{"compound": "FeRhNi2", "space_group": "I4/mmm", "system": "(100) surface, 8.9 Å film", "method": "DFT-PBEsol", "electron work function [eV]": 4.83}
{"compound": "Al2CuRu3", "space_group": "P-3m1", "system": "(10-10)-oriented surface, 14.5 Å thick", "method": "HSE12s", "electron work function [eV]": 4.83}
{"compound": "InPt2Sc", "space_group": "P4/mmm", "system": "(110)-oriented surface, 17.0 Å thick", "method": "DFT-HSE06", "electron work function [eV]": 4.32}
{"compound": "Ni3Cu2Ge2", "space_group": "R-3m", "system": "(0001)-oriented surface, 12.3 Å thick", "method": "DFT-r2SCAN", "electron work function [eV]": 4.13}
{"compound": "SrPdAgSi2", "space_group": "I-4m2", "system": "(100) surface, 6.5 Å film", "method": "DFT-HSE06", "electron work function [eV]": 3.87}
{"compound": "Ir8Mo", "space_group": "I4/mmm", "system": "(100)-oriented surface, 4.1 Å thick", "method": "DFT-r2SCAN", "electron work function [eV]": 4.84}
{"compound": "Ga2AuSc3", "space_group": "P4/mmm", "system": "(110)-oriented surface, 7.2 Å thick", "method": "DFT-r2SCAN", "electron work function [eV]": 3.97}
{"compound": "AlAg2Ba", "space_group": "P63/mmc", "system": "(10-10)-oriented surface, 4.0 Å thick", "method": "HSE03+SOC", "electron work function [eV]": 3.36}
{"compound": "Ni5AsTe2", "system": "sheet", "method": "DFT-r2SCAN", "electron work function [eV]": 4.30}
{"compound": "WFe2Al", "space_group": "P4/mmm", "system": "(110) surface, 8.1 Å film", "method": "optB86b-vdW", "electron work function [eV]": 4.93}
{"compound": "Zr2Ir6B", "space_group": "Fm-3m", "system": "(111) surface, 9.3 Å film", "method": "HSEsol", "electron work function [eV]": 5.45}
{"compound": "In4CuPt2", "space_group": "R-3m", "system": "(11-20)-oriented surface, 8.6 Å thick", "method": "DFT-PBEsol", "electron work function [eV]": 4.40}